First-principles data

Task: estimate the DFT-HSE06 result for boron-site gold in wurtzite BP (substituted fraction x = 1/36) (remark: doubtful: it includes the strain energy of another functional's geometry).
Answer: substitution energy 5.06 eV

Task: estimate the DFT-r2SCAN result for calcium-site strontium in CaLaPd₅P₂ (P4/mmm, No. 123) (substituted fraction x = 1/4).
Answer: substitution energy 0.63 eV

Q: What does PET-OMAD-S (machine-learned potential) give for hafnium-site niobium in HfIrCu₄ (F4̄3m, No. 216) (substituted fraction x = 1/4)?
A: The substitution energy is 0.85 eV.

Q: What does r2SCAN+D4+SOC give for Cd substituting for Au (site 1 of 3) in La2Au4Ga3Si (C222) (1 in 12) (remark: doubtful: it includes the strain energy of another functional's geometry)?
A: The substitution energy is 0.55 eV.

Q: What does DFT (LDA) give for cobalt-site iron (site 2 of 3) in Ti₂Co₃Sn₂ (R3m, No. 160) (substituted fraction x = 1/12) (remark: doubtful: it includes the strain energy of another functional's geometry)?
A: The substitution energy is 0.25 eV.

Q: What does PET-OMat-S (machine-learned potential) give for tellurium-site antimony (next to 4 Hg) in ordered Cd₀.₂Hg₀.₈Te (I4̄, No. 82) (substituted fraction x = 1/15)?
A: The substitution energy is 0.79 eV.

Q: What does r2SCAN+rVV10 give for Pb substituting for Ga in Zr4GaGe7 (C2) (1 in 4)?
A: The substitution energy is 1.11 eV.

Q: What does DFT-HSE06 give for Pb substituting for In (site 4 of 4) in In7As5Sb2 (I-4m2) (1 in 14)?
A: The substitution energy is 1.30 eV.

Task: estimate the DFT-HSE06 result for substitutional germanium in rhombohedral Bi (R3̄m, No. 166) (substituted fraction x = 1/32) (remark: doubtful).
Answer: substitution energy 0.75 eV

Task: estimate the PET-OMat-S (machine-learned potential) result for bismuth-site tin in La₃CoBi (I4/mcm, No. 140) (substituted fraction x = 1/6) (remark: doubtful).
Answer: substitution energy 0.18 eV

Q: What does SevenNet-l3i5 (machine-learned potential) give for selenium-site sulfur (site 7 of 7) in Mg₃Zn₄Se₇ (R3m, No. 160) (substituted fraction x = 1/21)?
A: The substitution energy is -0.39 eV.

Q: What does DFT-r2SCAN give for Sn substituting for Al (next to 6 Al, 1 Pt and 7 Rh) in Rh5PtAl6 (C2/m) (1 in 18)?
A: The substitution energy is 2.20 eV.